First-principles data

α-cristobalite SiO$_{2}$(101) with a single-silanol density of 4.9 nm⁻², band of the symmetric C-H stretch of CH2 bonded to two C (mixed with the C-H stretch of CH2 bonded to two C; the lower in wavenumber of 2 such; one mode per cell) at the reacting site after the step O-H* + Ir(EtCp)(cod) → O-Ir(cod)* + EtCpH (cod = 1,5-cyclooctadiene), 1.6 nm² cell by rev-vdW-DF2 (remark: such values missed their lab check in r2SCAN+rVV10; the product may have lower forms) -> harmonic wavenumber 2908 cm-1